Computed values

[PBEsol] intermetallic NbRh₂Cu (space group #225): bulk modulus B = 242 GPa
[PBEsol] BiSTe (space group #12): bulk modulus B = 26 GPa
[PET-OMat-S (machine-learned potential)] ordered Sr₀.₂₅Ba₀.₇₅S (space group #123): bulk modulus B = 42 GPa
[PET-OMAD-S (machine-learned potential)] BiGa₄P₂Sb (space group #115): bulk modulus B = 58 GPa